Calculations on an In atom (bonded to 6 O; 3.91 Å from the defect) at an O vacancy holding one H (charge -1; as H on metal; the missing O was bonded to 2 In, 1 Ga and 1 Zn; nearest metals In at 1.7 Å, Ga at 1.8 Å, Zn at 2.3 Å, In at 2.5 Å and Zn at 3.8 Å) in amorphous InGaZnO_x (In/Ga/Zn molar ratio 4/1/1) with HSE06 on r2SCAN geometries (remark: such values missed their lab check, which had only other elements; a learned potential made the glass; metals trap two of the electrons, and in HSE06 such forms are almost never as stable as charge +1) yield a quadrupole coupling C_Q of ¹¹⁵In of -98 MHz. Calculations on an In atom (bonded to 6 O at 2.12 to 2.23 Å) (the higher in coupling of 2 such) in a-In2O3 (defect-free, quenched sample 6) with r²SCAN (remark: such values missed their lab check, which had only other elements; a learned potential made the glass) yield a quadrupole coupling C_Q of ¹¹⁵In of 96 MHz and a field-gradient asymmetry η of 0.41.